Simulation summary

formula & system & method & remark & transition level above valence band of amorphous In3GaZn2O8 (+1/0) [eV] \\
\hline
V_O with 2 added H near the a-Al2O3/a-In3GaZn2O8 interface & z = 5.2 Å into amorphous Al2O3, with z = 0 at interface 1 & HSE06 & one site in one model; a metastable level; this method missed its lab check & 1.50 \\